Simulation summary

monoclinic Cd₂Hg₂Se₃S (C2)
functional: vdW-DF3-opt2
excess enthalpy over a mechanical mixture of I-42d CdHgSe₂ and I-42d CdHgS₂: 2.331 meV per atom